{"compound": "trigonal WMo2TiSe8", "space_group": "P3m1, no. 156", "system": "+1.2% [11-20] uniaxial strain", "method": "HSE06+D3(BJ)", "calculated band gap [eV]": 0.00}